Simulation summary

C30H22Br8Cd2N4O12 (P-1, No. 2); HSE06 hybrid DFT; theoretical bandgap: 4.43 eV
BaSr2Au (R-3m); r2SCAN meta-GGA; density of states at the Fermi level with spin-orbit coupling: 0.46 per eV per atom
BaAu2Zn3 (P6/mmm, No. 191); r2SCAN meta-GGA; d_NN(Au–Zn): 2.71 angstrom; d_NN(Ba–Au): 3.37 angstrom
SnP2O7 (P21/c); r2SCAN meta-GGA; mean Sn Bader volume: 9.4 Å^3; mean P Bader volume: 2.8 Å^3; mean O Bader volume: 16.3 Å^3
ZrNbSe4 (C2/m, No. 12); r2SCAN+rVV10; unscreened intraband plasma energy: 3.22 eV; minimum unscreened plasma energy over polarizations: 1.20 eV; first (lowest) plasmon energy: 19.69 eV; solar-weighted absorptance of an optically thick sample: 62 %; VLT (10 nm film): 51 %; hyperbolic window width: 0.32 eV
Ba2Gd(CO3)2F3 (Pbcn); r2SCAN meta-GGA; n(Ba 5p) per atom summed over filled states: 5.9; VBM-referenced center of mass of the occupied Ba 5p partial DOS: -10.27 eV; n(Gd 5d) per atom summed over filled states: 1.1; VBM-referenced center of mass of the occupied Gd 5d partial DOS: -3.51 eV; n(Gd 4f) per atom summed over filled states: 7.1; VBM-referenced center of mass of the occupied Gd 4f partial DOS: -2.29 eV
Ba2Sr4Sb3F2 (I4/mmm, No. 139); r2SCAN+rVV10; density of states at the Fermi level with spin-orbit coupling: 0.58 per eV per atom
Li2Mg8Ni (C2/m); r2SCAN meta-GGA; mean Li Bader volume: 3.9 Å^3; mean Mg Bader volume: 18.9 Å^3; mean Ni Bader volume: 56.3 Å^3
NaLi3(NO3)4 (R32, No. 155); r2SCAN meta-GGA; conduction-band density-of-states effective mass: 4.4 mₑ; effective density of states in the conduction band at room temperature: 2.3e+20 cm^-3; CB1–CB2 separation: 0.41 eV; hole effective mass: 28 mₑ; hole density-of-states effective mass: 14 mₑ; effective valence band density of states (300 K): 1.3e+21 cm^-3
CoFe2(PO4)3 (R-3c, No. 167); r2SCAN+U shifted to the HSE06 gap; ordinary refractive index at 589 nm: 2.40; index of refraction along c at a wavelength of 589 nm: 2.49
AuGe(PO4)2 (C2/m, No. 12); r2SCAN meta-GGA; VB1–VB2 splitting in the spin channel of the VBM: 0.01 eV
TbRuGe (Pnma, No. 62); r2SCAN meta-GGA; size of the Ge NMR quadrupolar coupling C_Q: 27.2 MHz; frequency of the uppermost Ge NQR line: 4.49 MHz